Within DFT-PBEsol, In replacing Tl (In_Tl) in Na2AgTlF6 (R3) (sublattice concentration 1/4) is found to have a substitution energy of -2.79 eV. Ni replacing Al (Ni_Al) (4-fold site) in La2PdAl2 (C2/m) (sublattice concentration 1/12) was studied in DFT-r2SCAN, where its substitution energy equals 0.77 eV. Cl replacing S (Cl_S) (site 4 of 7) in Hf3TaS7Se (P3m1) (sublattice concentration 1/28) was studied in PET-OMat-S (machine-learned potential) (remark: doubtful: it includes the strain energy of another functional's geometry), where its substitution energy equals -0.90 eV. Within DFT-HSE06, Ta replacing Nb (Ta_Nb) in palmierite-type Ba3Nb2O8 (sublattice concentration 1/4) (remark: doubtful: it includes the strain energy of another functional's geometry) is found to have a substitution energy of -0.24 eV. Ni substituting for Fe in Ta2CrFe (Fm-3m) (1 in 8) was studied in DFT-r2SCAN (remark: doubtful), where its substitution energy equals 0.01 eV. Te replacing Se (Te_Se) in MnFe3Se4 (P-42m) (sublattice concentration 1/16) was studied in PET-OMat-S (machine-learned potential), where its substitution energy equals 0.61 eV. Within DFT-PBEsol, Hg substituting for Ag in Fr3Ag3Sb2 (R-3m) (1 in 12) (remark: doubtful) is found to have a substitution energy of 0.29 eV. Within r2SCAN+rVV10, In replacing Cd (In_Cd) (site 1 of 2) in Mg2BeCdS4 (R3m) (sublattice concentration 1/6) (remark: doubtful: it includes the strain energy of another functional's geometry) is found to have a substitution energy of 1.32 eV.